DFT results

the study of a defect in DD-RSH-CAM (with r²SCAN+rVV10's lattice and size correction) gives a Li atom occupying an Al lattice site (Li_{Al}) in rhombohedral MgAl₂Se₄ (R3̄m, #166) a depth of the deepest CTL from the closest band edge (DD-RSH-CAM functional) of 1.11 eV.